Simulation summary

When monoclinic HfO2, space group P21/c, with Gd on 12.5% and Ta on 12.5% of cation sites (σ = 0, single SQS configuration, Hf24Gd4Ta4O64) is calculated with r2SCAN+rVV10, the density is 9.951 g/cm³ and the effective polar phonon frequency is 331 cm-1.
We ran r2SCAN+rVV10 on P42/nmc tetragonal ZrO2, Y on 6.25% of cation sites, compensating O vacancies on 1.56% of O sites (in-plane lattice fixed to the polar phase's (111) plane at -3% biaxial strain, most stable orientation of this phase, one Zr30Y2O63 special quasirandom structure) (remark: the tetragonal cell is distorted, and is tetragonal only on average) and found that its density is 6.061 g/cm³ and its effective polar phonon frequency is 227 cm-1.
When monoclinic P21/c Hf0.5Zr0.5O2 doped with 18.8% Si on the cation sites (σ = 0, single SQS configuration, Hf13Zr13Si6O64) is calculated with r2SCAN+rVV10 (remark: the monoclinic phase is strongly distorted), the density is 7.260 g/cm³ and the effective polar phonon frequency is 346 cm-1.
We ran r2SCAN+rVV10 on monoclinic (P21/c) ZrO2 with Y on 12.5% of the cation sites, Ge on 6.25% of the cation sites and compensating vacancies on 3.12% of the O sites (stress-free, one quasi-random Zr26Y4Ge2O62 cell) and found that its density is 5.650 g/cm³ and its effective polar phonon frequency is 340 cm-1.
When (Ca, Zr)-codoped w-AlN with Ca on 16.7% and Zr on 16.7% of cation sites (film orientation (0001), -2% biaxial strain, Al32Ca8Zr8N48 simulation cell, one quasi-random structure) is calculated with r2SCAN+rVV10, the density is 3.748 g/cm³, the effective polar phonon frequency (perpendicular to c) is 563 cm-1 and the effective polar phonon frequency (along c) is 492 cm-1.
When polar orthorhombic (Pca21) ZrO2 with La on 6.25% of the cation sites and compensating vacancies on 1.56% of the O sites, with the dopants filling adjacent cation planes in turn, normal to the polar phase's c axis (stress-free, Zr30La2O63 cell) is calculated with r2SCAN+rVV10, the density is 6.046 g/cm³ and the effective polar phonon frequency is 291 cm-1.
We ran r2SCAN+rVV10 on (Na, Y)-codoped w-ZnO with Na on 4.17% and Y on 4.17% of cation sites (σ = 0, single SQS configuration, Zn44Na2Y2O48) and found that its density is 5.573 g/cm³, its effective polar phonon frequency (perpendicular to c) is 397 cm-1 and its effective polar phonon frequency (along c) is 354 cm-1.
When wz-AlN with a cation-site Gd concentration of 8.33% (film orientation (0001), 0% biaxial strain, Al44Gd4N48 simulation cell, one quasi-random structure) is calculated with r2SCAN+rVV10, the density is 3.933 g/cm³, the effective polar phonon frequency (perpendicular to c) is 632 cm-1 and the effective polar phonon frequency (along c) is 567 cm-1.
We ran r2SCAN+rVV10 on La–Sc co-doped polar o-phase Hf0.5Zr0.5O2 (Pca2_1) with La on 6.25% and Sc on 6.25% of cation sites, compensated by vacancies on 3.12% of O sites (σ = 0, single SQS configuration, Hf14Zr14La2Sc2O62) (remark: the polar phase is strongly distorted) and found that its density is 7.815 g/cm³ and its effective polar phonon frequency is 279 cm-1.
We ran rev-vdW-DF2 on solid C24H54O3Si3 (SMILES CC(C)(C)[Si]1(C(C)(C)C)O[Si](C(C)(C)C)(C(C)(C)C)O[Si](C(C)(C)C)(C(C)(C)C)O1) (molecular crystal, space group R-3c, Z = 2 in the primitive cell) and found that its density is 1.141 g/cm³, its lattice constant a is 9.965 Å and its lattice constant c is 48.226 Å.
We ran DFT (PBEsol) on randomly distributed Al vacancies in Al3Nb (space group I4/mmm, No. 139) (DO22 structure, 3.1 defects/100 lattice sites = 4% of Al positions) and found that its density is 4.53 g/cm³ and its volume change from the perfect crystal with as many sites (uncertain by 0.5 points or more) is -0.4 %.
We ran rev-vdW-DF2 on solid Ga2(mmp)2(Me)4 (P21/c molecular solid, 2 f.u. in each primitive cell, hypothetical packing borrowed from the analogous indium compound) and found that its density is 1.434 g/cm³, its lattice constant along the unique axis is 14.898 Å and its lowest optical phonon wavenumber at Γ is 30 cm-1.
When randomly distributed B interstitials in Ti (space group P6_3/mmc, No. 194) (concentration of 3.1 per 100 host sites) is calculated with DFT (PBEsol), the density is 4.72 g/cm³ and the volume change from the perfect crystal with as many sites (uncertain by 0.5 points or more) is 1.4 %.
When (Li, B)-codoped w-ZnO with Li on 25% and B on 25% of cation sites (σ = 0, single SQS configuration, Zn24Li12B12O48) is calculated with r2SCAN+rVV10, the density is 4.409 g/cm³, the effective polar phonon frequency (perpendicular to c) is 473 cm-1 and the effective polar phonon frequency (along c) is 371 cm-1.
We ran DFT (PBEsol) on randomly distributed Ir_Si substitutional defects in IrSi (space group Pnma, No. 62) (defect-to-lattice-site ratio 12.0:100, corresponding to 24% of the silicon positions) (remark: many defects may have changed form on relaxing; a cell changed shape, which a film might not allow) and found that its density is 14.9 g/cm³ and its volume change from the perfect crystal with as many sites (uncertain by 0.5 points or more) is 3.2 %.
We ran r2SCAN+rVV10 on Pca2₁ ZrO2 with 3.12% Ge on the cation sites (σ = 0, single SQS configuration, Zr31GeO64) and found that its density is 6.016 g/cm³ and its effective polar phonon frequency is 302 cm-1.
When randomly distributed C_N substitutional defects in HfN (space group Fm-3m, No. 225) (defect-to-lattice-site ratio 2.9:100, corresponding to 6% of the nitrogen positions) is calculated with DFT (PBEsol), the density is 14.0 g/cm³ and the volume change from the perfect crystal with as many sites (uncertain by 0.5 points or more) is 0.5 %.
We ran DFT (PBEsol) on randomly distributed Mo vacancies in Mo3Al (space group Pm-3n, No. 223) (defect-to-lattice-site ratio 3.1:100, corresponding to 4% of the molybdenum positions) and found that its density is 8.58 g/cm³ and its volume change from the perfect crystal with as many sites (uncertain by 0.5 points or more) is -0.9 %.
When tetragonal (P42/nmc) Hf0.5Zr0.5O2 doped with Si on 3.12% of the cation sites, plus uncompensated vacancies on 1.56% of the O sites (σ = 0, single SQS configuration, Zr16Hf15SiO63) is calculated with r2SCAN+rVV10, the density is 8.121 g/cm³ and the effective polar phonon frequency is 198 cm-1.
When monoclinic (P21/c) Hf0.5Zr0.5O2 with Ca on 6.25% of the cation sites and compensating vacancies on 3.12% of the O sites (clamped to the polar phase's (001) plane at -2% biaxial strain, in its own lowest orientation, one quasi-random Hf15Zr15Ca2O62 cell) is calculated with r2SCAN+rVV10, the density is 7.841 g/cm³ and the effective polar phonon frequency is 360 cm-1.
When strontium-doped ZrO2 in the polar Pca2_1 phase, Sr on 3.12% of cation sites with compensating V_O on 1.56% of O sites (film orientation (111), -2% biaxial strain, Zr31SrO63 simulation cell, one quasi-random structure) is calculated with r2SCAN+rVV10, the density is 6.102 g/cm³ and the effective polar phonon frequency is 312 cm-1.
We ran r2SCAN+rVV10 on (Sr, Hf)-codoped w-AlN with Sr on 8.33% and Hf on 8.33% of cation sites (σ = 0, single SQS configuration, Al40Sr4Hf4N48) and found that its density is 4.276 g/cm³, its effective polar phonon frequency (perpendicular to c) is 595 cm-1 and its effective polar phonon frequency (along c) is 518 cm-1.
We ran r2SCAN+rVV10 on monoclinic (P21/c) ZrO2 with Al on 3.12% and Ga on 3.12% of cation sites and compensating vacancies on 1.56% of O sites (σ = 0, single SQS configuration, Zr30AlGaO63) and found that its density is 5.716 g/cm³ and its effective polar phonon frequency is 348 cm-1.
When aluminum-doped Hf0.5Zr0.5O2 in the polar Pca2_1 phase, Al on 12.5% of cation sites with compensating V_O on 3.12% of O sites (σ = 0, single SQS configuration, Hf14Zr14Al4O62) is calculated with r2SCAN+rVV10 (remark: the polar phase is strongly distorted; a more distorted form of the stress-free polar phase is lower), the density is 7.698 g/cm³ and the effective polar phonon frequency is 252 cm-1.
We ran r2SCAN+rVV10 on w-Al0.75Sc0.25N with mutually compensating cation and nitrogen vacancies (4.17% and 4.17% of the respective sublattices) (σ = 0, single SQS configuration, Al34Sc12N46) and found that its density is 3.228 g/cm³, its effective polar phonon frequency (perpendicular to c) is 610 cm-1 and its effective polar phonon frequency (along c) is 421 cm-1.
When randomly distributed Si vacancies in PtSi (space group Pnma, No. 62) (defect-to-lattice-site ratio 12.0:100, corresponding to 24% of the silicon positions) is calculated with DFT (PBEsol) (remark: the perfect host distorts too; a cell changed shape, which a film might not allow), the density is 13.0 g/cm³ and the volume change from the perfect crystal with as many sites (uncertain by 0.5 points or more) is -7.5 %.
We ran r2SCAN+rVV10 on tetragonal HfO2:Si (P42/nmc, Si at 6.25% of cations) (in-plane lattice fixed to the polar phase's (001) plane at +3% biaxial strain, most stable orientation of this phase, one Hf30Si2O64 special quasirandom structure) (remark: the tetragonal cell is distorted, and is tetragonal only on average) and found that its density is 9.688 g/cm³ and its effective polar phonon frequency is 311 cm-1.
We ran r2SCAN+rVV10 on (In, Y)-codoped w-AlN with In on 16.7% and Y on 16.7% of cation sites (σ = 0, single SQS configuration, Al32In8Y8N48) and found that its density is 4.488 g/cm³, its effective polar phonon frequency (perpendicular to c) is 562 cm-1 and its effective polar phonon frequency (along c) is 500 cm-1.
We ran DFT (PBEsol) on randomly placed Si atoms on Zr sites in ZrSi (space group Cmcm) (6.2 per 100 lattice sites, or 12% of the Zr sites) (remark: many defects may have changed form on relaxing; not fully relaxed) and found that its density is 5.37 g/cm³ and its volume change from the perfect crystal with as many sites (uncertain by 0.5 points or more) is -0.2 %.
We ran rev-vdW-DF2 on solid C8H22Cl2N2Si3 (SMILES C[Si](C)(C)N1CCN([Si](C)(C)C)[Si]1(Cl)Cl) (molecular crystal, space group Pbcn, 4 formula units per primitive cell) and found that its density is 1.280 g/cm³, its shortest lattice constant is 6.711 Å, its middle lattice constant is 13.393 Å and its longest lattice constant is 17.408 Å.
We ran DFT (PBEsol) on randomly distributed Si vacancies in NiSi2 (space group Fm-3m, No. 225) (defect-to-lattice-site ratio 12.1:100, corresponding to 18% of the silicon positions) (remark: not fully relaxed) and found that its density is 4.79 g/cm³ and its volume change from the perfect crystal with as many sites (uncertain by 0.5 points or more) is -7.3 %.
We ran r2SCAN+rVV10 on tetragonal (P42/nmc) Hf0.5Zr0.5O2 with Se on 3.12% of the anion sites (σ = 0, single SQS configuration, Hf16Zr16O62Se2) (remark: the tetragonal cell is distorted, and is tetragonal only on average) and found that its density is 8.168 g/cm³ and its effective polar phonon frequency is 251 cm-1.